## Fe7Pt6 (space group R-3m)
PET-OMat-S (machine-learned potential) results
compression modulus: 212 GPa